Computed values

monoclinic HfS2Se2Zr in C2/m, monoclinic, two-dimensional crystal, number of layers: 5
functional: rVV10
electron affinity: 5.33 eV

Cl2CuK, film, in (11-20) orientation,, thickness: approx. 10 Å, indexing: ordered cell
functional: DFT-PBEsol
electron affinity: 2.21 eV

cubic CaF2 in Fm-3m, cubic, (311) facet, t_film = 11.4 Å
functional: DFT-HSE06
electron affinity: 1.22 eV

trigonal Be2MgN2 in P-3m1, trigonal, (10-11) facet, t_film = 11.4 Å
functional: DFT-PBEsol
electron affinity: 1.23 eV

In2AlAs3 in C2, (100) surface, 18.9 Å film
functional: DFT-r2SCAN
electron affinity: 4.09 eV

hexagonal AgAuNa2Te2 in P-6m2, hexagonal, (11-20) facet, t_film = 4.7 Å
functional: DFT-r2SCAN
electron affinity: 2.94 eV

elpasolite F6NaNiRb2, (110) facet, t_film = 5.9 Å
functional: DFT-r2SCAN
electron affinity: 5.13 eV

orthorhombic MgN2Sn, (100) facet, t_film = 5.9 Å
functional: MS1
electron affinity: 4.12 eV

orthorhombic Ge2SiSn in Imm2, orthorhombic, (110) facet, H-passivated thin film, t = 7.8 Å
functional: DFT-PBEsol
electron affinity: 3.32 eV

trigonal Br2Sr2Te in P-3m1, trigonal, (11-20) facet, t_film = 7.1 Å
functional: WC
electron affinity: 2.23 eV

orthorhombic BeCsF3 in P212121, orthorhombic, (100) facet, t_film = 9.6 Å
functional: r2SCAN-L
electron affinity: 0.46 eV

rhombohedral Se2Sn in R-3m, rhombohedral, two-dimensional crystal, layer number N = 1
functional: DFT-r2SCAN
electron affinity: 5.18 eV
experiment: Se2Sn (P-3m1): electron affinity = 5.18 eV (n-type)

orthorhombic S3Ti in Cmcm, orthorhombic, two-dimensional crystal, layer number N = 1
functional: r2SCAN+D3(BJ)
electron affinity: 5.05 eV

tetragonal BeCdSe2 in I-42d, tetragonal, (110) facet, t_film = 4.0 Å
functional: SCAN
electron affinity: 3.39 eV

BaPbCl4 in P4/mmm, (101) surface, 16.3 Å film
functional: DFT (LDA)
electron affinity: 4.19 eV

monoclinic Al2As3Ga3Sb2 in Cm, monoclinic, (010) facet, t_film = 6.2 Å
functional: HISS+SOC
electron affinity: 4.67 eV

monoclinic MoS6SnW in Cm, monoclinic, two-dimensional crystal, layer number N = 1
functional: HISS+SOC
electron affinity: 5.32 eV

trigonal CrO6OsTl in P312, trigonal, (11-20) facet, t_film = 7.6 Å
functional: EV93
electron affinity: 5.14 eV

monoclinic HgPb2S3 in C2/m, monoclinic, (001) facet, t_film = 12.0 Å
functional: HISS+SOC
electron affinity: 3.47 eV

rhombohedral AgInSe2 in R3m, rhombohedral, (11-20) facet, t_film = 8.6 Å
functional: DFT-r2SCAN
electron affinity: 4.67 eV

tetragonal BaBiHMg in P4/nmm, tetragonal, (100) facet, t_film = 4.7 Å
functional: EV93
electron affinity: 1.76 eV

monoclinic As4GaIn4P in Cm, monoclinic, (010) facet, t_film = 8.4 Å
functional: DFT-r2SCAN
electron affinity: 3.89 eV

trigonal KP2RbZn2 in P-3m1, trigonal, (11-20) facet, t_film = 10.1 Å
functional: PBEsol+D3
electron affinity: 2.52 eV

monoclinic In3ScSe6Y2 in C2/m, monoclinic, (010) facet, t_film = 6.0 Å
functional: DFT-r2SCAN
electron affinity: 3.37 eV

RbK2OsO4 in I-4m2, (100) surface, 6.3 Å film
functional: LDA+SOC
electron affinity: 3.13 eV

orthorhombic CdS2Zn in Pmn21, orthorhombic, (100) facet, t_film = 7.9 Å
functional: DFT-PBEsol
electron affinity: 3.96 eV

fluorite-type F2Ra, (111) facet, t_film = 11.0 Å
functional: mBEEF
electron affinity: 1.26 eV

orthorhombic AsIn2P in Pca21, orthorhombic, (100) facet, t_film = 7.3 Å
functional: DFT-HSE06
electron affinity: 3.71 eV

Pb2CGe in R3m, (11-20) surface, 4.0 Å film
functional: DFT-r2SCAN
electron affinity: 3.97 eV

CaCl2O4, neutral point defect v_{Cl} in a sheet, periodic cell with 28 atoms
functional: optB88-vdW
remark: doubtful
electron affinity: 3.79 eV

SrCdAsI in R-3m, sheet, 1 layer
functional: optB88-vdW
electron affinity: 5.02 eV

CMgN2, film, in (11-20) orientation,, t ≈ 8 Å, outermost Mg atoms replaced with Cd
functional: HISS+SOC
electron affinity: 1.79 eV